Simulation summary

Au(NO₂)(NO₃)₄ in P2₁/c, no. 14 | r2SCAN+rVV10 | energy above hull: 0.0 meV/atom | cohesive energy: 3.62 eV/atom | density: 3.35 g/cm³ | formation energy with spin-orbit coupling: -0.244 eV/atom
Ba₂SnAs₂ in P4/mbm, no. 127 | r2SCAN+rVV10 | plasma frequency: 2.41 eV | rms Fermi velocity: 3.82 ×10⁵ m/s | resistivity times mean free path: 36.2 ×10⁻¹⁶ Ω m² | lowest plasma frequency: 2.19 eV | highest plasma frequency: 2.81 eV | resistivity times mean free path along best axis: 29.4 ×10⁻¹⁶ Ω m²
Bi₆GeTe₁₀ in R3̄m, no. 166 | r2SCAN+rVV10 | mean Bader charge (Bi): 0.77 e | mean Bader charge (Ge): 0.48 e | mean Bader charge (Te): -0.51 e
Ti₃NiZn₂ in P4mm, no. 99 | DFT-r2SCAN | states at the Fermi level per eV per atom of its element (Ti 3d): 0.81 | states at the Fermi level per eV per atom of its element (Ni 3d): 0.30 | states at the Fermi level per eV per atom of its element (Zn 3d): 0.013
Cu₂Ti₃V(PO₄)₆ in P1, no. 1 | DFT-HSE06 | sizes of the largest moments within atomic spheres (V): 1.49 μB | sizes of the largest moments within atomic spheres (Cu): 0.59 μB
Cd2Ga3CrO8 in R-3m | r2SCAN+U | distance to the next valence band of its spin: 0.03 eV
Cs₄In₃PuBr₁₂ in Im3̄m, no. 229 | r2SCAN+rVV10 | magnetisation: 0.078 T | spin polarisation at Fermi level: 35 %
BaHo₂Te₄ in Pnma, no. 62 | r2SCAN+rVV10 | electron mass (along b): 0.22 m_e | electron mass (along c): 0.59 m_e | electron mass (along a): 1.0 m_e